Computed values

At the PBE level, KLaSn2O6 (P4/mmm, #123) shows a mean electron effective mass of 0.19 m_e.
According to PBEsol, YNbO4 (P-4m2, #115) (remark: doubtful) has a mean electron effective mass of 0.60 m_e.
At the PBE level, BaSrZr2O6 (P4/mmm) (at 12 GPa) shows a mean electron effective mass of 0.44 m_e.
At the PBEsol level, Bi3AlO6 (R3, #146) (remark: doubtful) shows a mean electron effective mass of 1.42 m_e.
At the PBEsol level, CaZnSSe (P3m1, #156) shows a mean electron effective mass of 0.19 m_e.
At the PBEsol level, AlNbO4 (I-4m2) (remark: doubtful) shows a mean electron effective mass of 0.53 m_e.
According to vdW-DF-cx, WMoO6 (P4/n) (-0.75% uniaxial strain along [100]) (remark: doubtful: the result may have an error that comes from the set-up or the analysis) has a mean electron effective mass of 0.25 m_e.
According to PBE+D3, K3Na3Cu6As4 (Cm, #8) ((001)-plane biaxial strain: -2.25%) (remark: doubtful) has a mean electron effective mass of 0.29 m_e.
According to r2SCAN, Sr3HfZr2O9 (P4/mmm, #123) (+2% [001] uniaxial strain) has a mean electron effective mass of 0.52 m_e.
According to PBEsol, Ga2Al2P3As (Pm, #6) (+3.6% [100] uniaxial strain) has a mean electron effective mass of 0.32 m_e.
According to revPBE, HgZnGa4S8 (C2, #5) (at p = 6 GPa) has a mean electron effective mass of 0.21 m_e.
According to LAK, Li2CdTa2O7 (I4/mmm, #139) has a mean electron effective mass of 0.70 m_e.